Calculated properties

## monoclinic HfNa2S3 (C2/m, monoclinic)
r2SCAN+rVV10 results
magnetic moment per atom: 0.00 μ_B/atom

## monoclinic At4RaSr (Pm, monoclinic)
r2SCAN+rVV10 results
magnetic moment per atom: 0.00 μ_B/atom